Simulation summary

Task: estimate the DFT-HSE06 result for TiNiPt2AlGa [Pmm2, orthorhombic] (Pmm2 order with 50% unlike pairs).
Answer: density of states within about 0.4 eV of the Fermi energy 0.475 states/eV per atom

Q: What does DFT-PBEsol give for Cu3AsTe4 [Pmn2_1, orthorhombic] (+0.75% biaxial strain in the (001) plane)?
A: The density of states within about 0.4 eV of the Fermi energy is 0.445 states/eV per atom, the ΔE vs. the undeformed cell is 0.855 meV atom⁻¹ and the mean in-plane stress (negative in compression) is 0.785 GPa.

Q: What does DFT-HSE06 give for La3Y3PSb5 [P1, triclinic]?
A: The density of states within about 0.4 eV of the Fermi energy is 0.102 states/eV per atom.

Task: estimate the SCAN result for NiGa2P3 [Cm, monoclinic].
Answer: density of states within about 0.4 eV of the Fermi energy 0.484 states/eV per atom

Q: What does DFT-r2SCAN give for TiNbW2Al12 [Pmmm]?
A: The density of states within about 0.4 eV of the Fermi energy is 0.313 states/eV per atom.

Task: estimate the LDA+SOC result for 4Hb-TaS2 (+1% biaxial strain in the (0001) plane).
Answer: density of states within about 0.4 eV of the Fermi energy 0.550 states/eV per atom

Q: What does PBEsol+SOC give for Ca4Co3Ir3Pb2 [R-3m, rhombohedral]?
A: The density of states within about 0.4 eV of the Fermi energy is 1.025 states/eV per atom, the highest spin moment of any atom is 1.453 μB and the highest atom-resolved orbital moment mL in absolute value is 0.167 μB.

Task: estimate the mBEEF result for Ti2Pt3S4Se6 [P3m1] (at 8 GPa).
Answer: density of states within about 0.4 eV of the Fermi energy 0.318 states/eV per atom